Calculated properties

formula & case & theory & remark & core-level Hf 4f7/2 binding energy (from the vacuum level of the adsorbate-free surface, calibrated to one measured line) [eV] \\
\hline
bare, unpassivated ($\bar{1}$11) surface of the monoclinic polymorph of HfO$_{2}$ & surface Hf atom (bonded to 6 O, and to I of the adsorbate; 1.3 Å below the adsorbate-free surface's top heavy atom; one of 4 alike) beside reacted SiI4 (split into I3Si (on Hf and O) and I (on Hf)), surface coverage 0.76 nm⁻² & r2SCAN ΔSCF on r2SCAN+rVV10 geometries & its lab check passed, but had no case like this; its calibration, in a metal, may not carry over; other products may be lower; less sure for a transition metal in a compound & 21.50 \\